crystal; space group; system; method; remark; Fermi surface area (both spin channels included) [Å⁻²]; ⟨v_F⟩ [×10⁵ m/s]; N(E_F) [states/(eV atom)]
B2 GaRu; -; -; TASK; not checked against measurements; 52.3; 7.29; 0.834
cubic NbC; -; -; LAK; not checked against measurements; 42.7; 8.73; 0.345
β1-ZnNi; P4/mmm, tetragonal; -; r²SCAN + spin-orbit coupling; not checked against measurements; 31.1; 8.33; 0.273
Li; Fm-3m, cubic; -; DFT-PBEsol; not checked against measurements; 32.5; 8.48; 0.519
CaRh2Ge2; I4/mmm; -; RPBE; not checked against measurements; 16.4; 6.44; 0.315
RuLu; Pm-3m, cubic; -; DFT-r2SCAN; not checked against measurements; 43.5; 7.70; 0.763
Os2LuSi2; I4/mmm, tetragonal; -; r²SCAN + spin-orbit coupling; not checked against measurements; 24.3; 5.05; 0.537
Co2HfSi2; I4/mmm, tetragonal; -; LAK; not checked against measurements; 23.0; 5.41; 0.374
GaAu2Mg; P6_3/mmc, hexagonal; -; DFT-PBEsol; not checked against measurements; 22.2; 11.7; 0.224
D023 Al3Zr; I4/mmm; D023 structure; DFT-r2SCAN; not checked against measurements; 15.9; 7.79; 0.238
LaPt; Cmcm; -; RPBE; not checked against measurements; 25.8; 6.09; 0.729
Al2IrLi; Fm-3m, cubic; -; r²SCAN + spin-orbit coupling; not checked against measurements; 34.3; 8.48; 0.376
GaCu2Sr; R-3m, rhombohedral; -; r²SCAN + spin-orbit coupling; not checked against measurements; 24.8; 8.62; 0.472
L10 AuCu; -; -; TASK; "not checked against measurements; the lattice has imaginary phonons at 295 K in one or more functionals"; 38.9; 13.5; 0.261